Calculated properties

amorphous phase of InGaZnO4 (3 K/ps quench), O atom (bonded to 1 Ga and 2 Zn; 3.80 Å from the defect) at interstitial H (charge -1; as a hydroxyl; nearest metals Ga at 2.6 Å, Ga at 2.6 Å, Zn at 3.1 Å, Zn at 3.1 Å and Zn at 3.2 Å)
functional: r2SCAN
remark: not checked against measurements; a learned potential made the glass; metals trap two of the electrons, and in HSE06 such forms are almost never as stable as charge +1; includes a lasting rearrangement of the glass; without the cell's charged background, about 0.2 eV higher per unit of positive charge; with the core hole its sign may differ
O 1s XPS binding energy shift (initial-state approximation) referenced to the mean of all O sites in the defect-free film: 0.09 eV
O 1s BE shift (initial state only, same atom, defective minus pristine): -0.07 eV